Calculated properties

## beta-W-type Nb<sub>3</sub>In
MS2 results
density of states N(E) averaged over approximately E<sub>F</sub> ± 0.4 eV: 1.287 states/eV per atom

## Co<sub>4</sub>InO<sub>8</sub> [F-43m], (0 0 1) surface plane, 12.2 Å thick film
DFT-HSE06 results
remark: doubtful: differences from other cells or methods may come from unequal k-meshes, smearings or other settings
calculated band gap: 1.37 eV

## Zr4NbZn3 [P4/mmm]
SOGGA results
density of states N(E) averaged over approximately E<sub>F</sub> ± 0.4 eV: 0.860 states/eV per atom

## Cs<sub>2</sub>TlCl<sub>5</sub> [I4mm]
PET-OMAD-S+D3(BJ) (machine-learned potential) results
stiffness matrix element C44: 3.69 GPa
isotropic Poisson ratio (VRH): 0.365
longitudinal acoustic velocity (polycrystalline average): 2.208 km/s
transverse wave speed c<sub>T</sub> in a polycrystalline solid: 1.017 km/s
elastic Debye temperature θ<sub>D</sub>: 106.4 K

## scheelite-type KTcO<sub>4</sub>, (0 0 1) surface plane, 12.6 Å thick film
DFT-HSE06 results
calculated E<sub>g</sub> (direct): 4.778 eV

## ErSCl [Pmmn], sheet, layer number N = 1
rVV10 results
maximum local spin moment: 2.833 μB

## Ni<sub>2</sub>AuIn [P6mm], (10-10) surface plane, 14.6 Å thick film
DFT-HSE06 results
work function Φ: 4.40 eV

## BaCo<sub>2</sub>Ga<sub>9</sub> [P6/mmm], neutral Ga-on-Co antisite, pure-element reservoirs, 24-atom supercell
DFT-r2SCAN results
formation enthalpy: 3.12 eV